We ran DFT-r2SCAN on Sn2CaF6 [C2/c] and found that its distance between the nearest tin and fluorine atoms is 2.07 Å and its distance between the nearest calcium and fluorine atoms is 2.31 Å.
We ran DFT-r2SCAN on Cu5La [F-43m] and found that its Cu–Cu nearest-neighbor distance is 2.48 Å and its distance between the nearest lanthanum and copper atoms is 2.97 Å.
We ran DFT-r2SCAN on Bi2SrBa3O9 [P-3m1] and found that its distance between the nearest bismuth and oxygen atoms is 2.03 Å, its distance between the nearest strontium and oxygen atoms is 2.35 Å and its distance between the nearest barium and oxygen atoms is 3.00 Å.
We ran r2SCAN+rVV10 on Sr2TeS [P63/mmc] and found that its distance between the nearest strontium and sulfur atoms is 3.06 Å and its distance between the nearest strontium and tellurium atoms is 3.29 Å.
We ran r2SCAN+rVV10 on C8H11N9O5 [P21/m] and found that its distance between the nearest hydrogen and oxygen atoms is 0.97 Å, its distance between the nearest hydrogen and nitrogen atoms is 1.04 Å, its distance between the nearest carbon and hydrogen atoms is 1.08 Å, its distance between the nearest oxygen and nitrogen atoms is 1.22 Å, its distance between the nearest carbon and oxygen atoms is 1.24 Å and its distance between the nearest carbon and nitrogen atoms is 1.32 Å.
When In4GaBi [P4/mmm] is calculated with DFT-r2SCAN, the In–In nearest-neighbor distance is 3.09 Å, the distance between the nearest indium and gallium atoms is 3.18 Å and the distance between the nearest indium and bismuth atoms is 3.33 Å.
When U2CrRb2Se6 [C2/m] is calculated with r2SCAN+rVV10, the distance between the nearest chromium and selenium atoms is 2.64 Å, the distance between the nearest uranium and selenium atoms is 2.86 Å and the distance between the nearest rubidium and selenium atoms is 3.40 Å.
We ran r2SCAN+rVV10 on Sn2Zn2SbAs3 [C2] and found that its distance between the nearest zinc and arsenic atoms is 2.45 Å, its distance between the nearest zinc and antimony atoms is 2.61 Å and its distance between the nearest tin and arsenic atoms is 2.62 Å.
We ran r2SCAN+U+rVV10 on VInBeF6 [P1] and found that its distance between the nearest beryllium and fluorine atoms is 1.53 Å, its distance between the nearest vanadium and fluorine atoms is 1.85 Å and its distance between the nearest indium and fluorine atoms is 2.40 Å.
When NbNi4Zn5 [P4/mmm] is calculated with DFT-r2SCAN, the distance between the nearest nickel and zinc atoms is 2.46 Å and the distance between the nearest niobium and zinc atoms is 2.80 Å.
When SnCs2H4F10 [P21/c] is calculated with DFT-r2SCAN, the distance between the nearest hydrogen and fluorine atoms is 0.96 Å, the distance between the nearest tin and fluorine atoms is 1.95 Å and the distance between the nearest cesium and fluorine atoms is 3.07 Å.
When Sn2AgGeTe4 [P2/m] is calculated with r2SCAN+rVV10, the distance between the nearest germanium and tellurium atoms is 2.97 Å, the distance between the nearest silver and tellurium atoms is 2.98 Å and the distance between the nearest tin and tellurium atoms is 3.09 Å.
We ran DFT-r2SCAN on Sc2Ru3Ga5 [C2/c] and found that its distance between the nearest ruthenium and gallium atoms is 2.44 Å and its distance between the nearest scandium and ruthenium atoms is 2.73 Å.
We ran DFT-r2SCAN on Pd4CaSr2Ge3 [P-4m2] and found that its distance between the nearest palladium and germanium atoms is 2.48 Å, its distance between the nearest calcium and palladium atoms is 2.78 Å and its distance between the nearest strontium and palladium atoms is 3.35 Å.
We ran DFT-r2SCAN on GaIn5F8 [I-4] and found that its distance between the nearest gallium and fluorine atoms is 1.78 Å and its distance between the nearest indium and fluorine atoms is 2.35 Å.
We ran r2SCAN+U on IrMnBi2O8 [Cmmm] and found that its distance between the nearest iridium and oxygen atoms is 1.90 Å, its distance between the nearest manganese and oxygen atoms is 1.93 Å and its distance between the nearest bismuth and oxygen atoms is 2.18 Å.
When Ga2ZnCa2 [C2/m] is calculated with DFT-r2SCAN, the distance between the nearest zinc and gallium atoms is 2.57 Å, the Ga–Ga nearest-neighbor distance is 2.62 Å and the distance between the nearest calcium and gallium atoms is 3.11 Å.
We ran DFT-r2SCAN on InAg2TeSe4 [I-4m2] and found that its distance between the nearest indium and selenium atoms is 2.80 Å, its distance between the nearest tellurium and selenium atoms is 2.83 Å and its distance between the nearest silver and selenium atoms is 2.85 Å.
We ran DFT-r2SCAN on AlPtMgLa [C2/m] and found that its distance between the nearest platinum and aluminum atoms is 2.55 Å, its distance between the nearest magnesium and platinum atoms is 2.82 Å and its distance between the nearest lanthanum and platinum atoms is 2.97 Å.
When Co3Cu5Sr5Ba3O24 [P1] is calculated with r2SCAN+U, the distance between the nearest cobalt and oxygen atoms is 1.80 Å, the distance between the nearest copper and oxygen atoms is 1.91 Å, the distance between the nearest strontium and oxygen atoms is 2.62 Å and the distance between the nearest barium and oxygen atoms is 2.71 Å.
When GaZn3 [Pm-3m] is calculated with DFT-r2SCAN, the distance between the nearest zinc and gallium atoms is 2.77 Å and the Zn–Zn nearest-neighbor distance is 2.77 Å.
When BaPbSnCl6 [P42nm] is calculated with r2SCAN+rVV10, the distance between the nearest tin and chlorine atoms is 2.82 Å, the distance between the nearest lead and chlorine atoms is 2.88 Å and the distance between the nearest barium and chlorine atoms is 3.01 Å.
We ran DFT-r2SCAN on RhSnSb [P21/c] and found that its distance between the nearest rhodium and antimony atoms is 2.64 Å and its distance between the nearest rhodium and tin atoms is 2.66 Å.
We ran r2SCAN+rVV10 on KS2 [I-42d] and found that its S–S nearest-neighbor distance is 2.07 Å and its distance between the nearest potassium and sulfur atoms is 3.06 Å.
We ran r2SCAN+rVV10 on CsAsH [C2/m] and found that its distance between the nearest arsenic and hydrogen atoms is 1.54 Å and its distance between the nearest cesium and hydrogen atoms is 3.10 Å.
When NbNa3Br7 [Cm] is calculated with r2SCAN+rVV10, the distance between the nearest niobium and bromine atoms is 2.55 Å and the distance between the nearest sodium and bromine atoms is 2.73 Å.
When AgAc4O7 [C2/m] is calculated with DFT-r2SCAN, the distance between the nearest silver and oxygen atoms is 2.11 Å and the distance between the nearest actinium and oxygen atoms is 2.39 Å.
When Sr3Ni2Zn2P4 [P-3m1] is calculated with DFT-r2SCAN, the distance between the nearest nickel and phosphorus atoms is 2.30 Å, the distance between the nearest zinc and phosphorus atoms is 2.40 Å, the distance between the nearest strontium and phosphorus atoms is 3.04 Å and the distance between the nearest strontium and nickel atoms is 3.19 Å.
We ran DFT-r2SCAN on Hf2Pt2Au [P4/mbm] and found that its distance between the nearest hafnium and platinum atoms is 2.69 Å and its distance between the nearest platinum and gold atoms is 2.92 Å.
When Al4V2Ti [I4/mmm] is calculated with DFT-r2SCAN, the V–V nearest-neighbor distance is 2.54 Å, the Al–Al nearest-neighbor distance is 2.58 Å and the distance between the nearest titanium and aluminum atoms is 2.74 Å.
We ran r2SCAN+rVV10 on V4SiTe8 [F-43m] and found that its distance between the nearest silicon and tellurium atoms is 2.60 Å and its distance between the nearest vanadium and tellurium atoms is 2.67 Å.
When NbULi2O6 [P21/c] is calculated with r2SCAN+U, the distance between the nearest lithium and oxygen atoms is 1.97 Å, the distance between the nearest niobium and oxygen atoms is 1.99 Å and the distance between the nearest uranium and oxygen atoms is 2.14 Å.